First-principles data

r2SCAN on r2SCAN+rVV10 geometries predicts that a B atom (in BCl2; bonded to 2 Cl, and to 2 O of the surface) of reacted BCl3 (split into BCl2 (on Ga and O) and Cl (on Ga)) on pristine (010) facet of β-phase Ga$_2$O$_3$ (coverage 0.73 per nm²) (remark: the surface is metastable, as it has a lower form; other products may be lower) has an initial-state Bader charge of B (no core hole) of 2.22 e, a Bader charge on B in the core-hole state, including the charge of the hole of 1.34 e and an increase in the adsorbate's Bader electron population with the core hole (an overestimate of the charge transfer) of 0.79. r2SCAN on r2SCAN+rVV10 geometries predicts that a B atom (in B2H5; bonded to 4 H and B) of the adsorbed product of the step B2H6 → H* + B2H5* (B2H6 dissociates at its B-H bond) on bare Cu(111) (coverage 1.14 per nm²) (remark: the product may have lower forms) has an initial-state Bader charge of B (no core hole) of 1.78 e, a Bader charge on B in the core-hole state, including the charge of the hole of -0.27 e and an increase in the adsorbate's Bader electron population with the core hole (an overestimate of the charge transfer) of 0.82. r2SCAN meta-GGA predicts that B migration by the interstitial mechanism in ScAl (Pm-3m) (at the highest saddle for diffusion in three dimensions, B next to 3 Al and 2 Sc, host Al displaced off the lattice sites) has a B Bader charge of -2.67 e and a B Bader volume of 21.0 Å³. r2SCAN meta-GGA predicts that amorphous Ta$_{40}$W$_{35}$Si$_{25}$ with one W atom replaced by B (mean over sites) (remark: a learned potential made the glass) has a q$_{Bader}$(B) of -1.27 e, a Bader volume of B of 11.7 Å³, a magnetic moment on B of 0 μ_B and a d$_{NN}$ of B of 2.24 Å. r2SCAN on r2SCAN+rVV10 geometries predicts that a B atom (in BCl2; bonded to 2 Cl, and to 2 O of the surface) of reacted BCl3 (split into BCl2 (on Al and O) and Cl (on Al)) on clean amorphous Al$_2$O$_3$ surface (coverage 0.90 per nm²) (remark: one small patch, and a learned potential made the glass; other products may be lower) has an initial-state Bader charge of B (no core hole) of 2.20 e, a Bader charge on B in the core-hole state, including the charge of the hole of 1.30 e and an increase in the adsorbate's Bader electron population with the core hole (an overestimate of the charge transfer) of 0.77. r2SCAN meta-GGA predicts that an additional B atom in a-Ti$_{42}$Si$_8$N$_{50}$ (in one cell, at the most stable site, with nearby atoms N 1.50, N 1.50, Si 2.10, Ti 2.40, Ti 2.81, Ti 2.96, Ti 2.97 Å away) (remark: a learned potential made the glass) has a q$_{Bader}$(B) of 1.04 e, an approximate partial volume of B of -0.4 Å³ and a maximum host-atom displacement (Ti atom) of 1.29 Å. r2SCAN meta-GGA gives B trapped at a vacancy of Mo in Mo3Si (Pm-3n) (B next to 2 Si and 6 Mo) a B Bader charge of -0.80 e and a B Bader volume of 10.6 Å³. r2SCAN meta-GGA predicts that substitutional Be on the B site complexed with a missing N atom (Be$_{B}$–V$_{N}$) in h-boron nitride (at the measured lattice, charge -2) has a net Bader charge of one boron atom located 3.3 Å from the centre of the defect of 2.21 e, a net Bader charge of one boron atom located 3.5 Å from the centre of the defect of 2.19 e and a net Bader charge of one nitrogen atom located 3.7 Å from the centre of the defect of -2.23 e.